Simulation summary

crystal	space group	case	theory	remark	average electron effective mass [m_e]
MgSnO2	-	two-dimensional crystal, -2% biaxial strain in its plane	DFT (LDA)	doubtful: it relaxed to a cell whose proportions differ from the given one's by over 8%	0.60
InAl2GaO6	R3	+1% biaxial strain in the (0001) plane	BLYP+D3(BJ)	-	0.30
HZO (HfZrO4)	P-4m2, no. 115	+3% uniaxial strain along [001]	DFT (PBE)	-	0.98
InKBr2	P-3m1, no. 164	-	DFT (PBEsol)	-	0.37